DFT results

1. YZr4Ru5 [P4/mmm], (110) surface, 6.9 Å film: DFT-PBEsol surface energy γ 2.29 J/m²
2. ScVO4 [Cmcm]: DFT (r2SCAN) absorption edge at α = 10 μm⁻¹ 4.010 eV, power reflection coefficient at 589 nm 15.07 %, real refractive index (589 nm) 2.269, 589 nm extinction coefficient 0.000, real refractive index (193 nm) 2.153, 193 nm extinction coefficient 1.173